Computed values

Crystal; System; Theory; Remark; Singlet-to-triplet excitation energy [eV]
unsupported 5-cation-layer HfO2 (-111) slab cleaved from the monoclinic P21/c phase; O adatoms bound as peroxide, 4 per 44 Å² on each surface; r2SCAN+rVV10; "not checked against measurements; rough"; 3.3
free-standing (001) slab of polar orthorhombic (Pca21) Hf0.5Zr0.5O2 with 6 cation layers; polar axis along c, alternating Hf/Zr layers, substitution of 2 Cl for one O, 1 per face per 26 Å² cell, face polarity labels taken from the as-cut slab; r2SCAN+rVV10; "not checked against measurements; the film left that phase as it relaxed, and what it became depends on the search; rough"; 3.9
a free-standing (110) film of 3 cation layers cut from rock salt (Fm-3m) GaN; bare; r2SCAN+rVV10; "not checked against measurements; unsure, as the film's gap is nearly or fully closed in r2SCAN+rVV10; rough"; 0.9
a free-standing (100) film of 6 cation layers cut from brookite (Pbca) TiO2; indexed on a 9.2 × 5.4 × 5.1 Å cell, with 1 × (3 O replaced by 2 N) on each face per 28 Å² cell; r2SCAN+rVV10; "not checked against measurements; rough"; 2.9
free-standing (100) slab of polar orthorhombic (Pca21) ZrO2 with 6 cation layers; polar direction c, surface excess of 2 O per 26 Å² on each side, as peroxo species; r2SCAN+rVV10; "not checked against measurements; rough"; 3.4
a free-standing (0001) film of 6 cation layers cut from wurtzite (P63mc) AlN; 2×2 cell, with 2 × (OH⁻ added on the positive face and H⁺ added on the negative face) per 33 Å² cell; r2SCAN+rVV10; "not checked against measurements; unsure, as the film's gap is nearly or fully closed in r2SCAN+rVV10; rough"; 3.2
unsupported (10-10) nanosheet of 6 cation layers taken from the wurtzite polymorph of ZnO (P6_3mc); pristine surfaces, ε_biaxial = -2%; r2SCAN+rVV10; "not checked against measurements; rough"; 3.0
a free-standing (100) film of 6 cation layers cut from β (C2/m) Ga2O3; indexed on a 12.2 × 3.0 × 5.8 Å cell, 2×1 cell, with 1 × (O added as a peroxide) on each face per 35 Å² cell; r2SCAN+rVV10; "not checked against measurements; rough"; 3.5